{"compound": "Mg3NiC4", "space_group": "Immm", "method": "GGA-PBE", "remark": "doubtful: it includes the strain energy of another functional's geometry", "energy of formation [eV per atom]": 0.4}
{"compound": "Nb5Te2S2", "space_group": "C2/m", "method": "GGA-PBEsol", "energy of formation [eV per atom]": -0.7}
{"compound": "Zn2TiO4", "space_group": "P4322", "method": "GGA-PBEsol", "energy of formation [eV per atom]": -2.2, "experiment": "formation enthalpy = -1649.8 kJ/mol (tetragonal, 298 K)"}
{"compound": "Y2TaNbO8", "space_group": "P2", "method": "GGA-PBEsol", "energy of formation [eV per atom]": -3.3}